(100)-oriented BaCaZn surface [P4/nmm], 9.6 Å thick
functional: HSEsol
work function: 2.72 eV

PtAg2Cu4 [R3m], (11-20) surface, 6.8 Å film
functional: N12
work function: 4.05 eV

(110)-oriented ScAgCuIn surface [F-43m], 6.9 Å thick
functional: HSE12
work function: 4.20 eV

(001)-oriented Nb2WMo6 surface [C2/m], 9.8 Å thick
functional: DFT (PBEsol)
work function: 3.73 eV

(100)-oriented BaMn2Ge2 surface [I4/mmm], 6.0 Å thick
functional: HSEsol
remark: doubtful
work function: 3.22 eV

(10-10)-oriented La3ZnAl3Si2 surface [P-62m], 6.2 Å thick
functional: HISS
work function: 2.50 eV

(10-10)-oriented Ca3IrAl3Si2 surface [P-62m], 17.8 Å thick
functional: HSE06 hybrid DFT
work function: 2.88 eV

Nb2VAu2 [I4/mmm], (001) surface, 15.2 Å film
functional: mBEEF
work function: 4.94 eV

CrNi5Zn4 [P4/mmm], (110) surface, 7.3 Å film
functional: HSE06 hybrid DFT
work function: 4.51 eV

(001)-oriented V2Au surface [C2/m], 11.8 Å thick
functional: DFT (PBEsol)
work function: 4.72 eV

ScZrIn, (100)-oriented film, approximately 8 Å thick, with Ga on the outermost In sites
functional: r2SCAN meta-GGA
work function: 3.16 eV

(11-20)-oriented ScAuIn surface [P-6m2], 7.0 Å thick
functional: r2SCAN meta-GGA
work function: 4.18 eV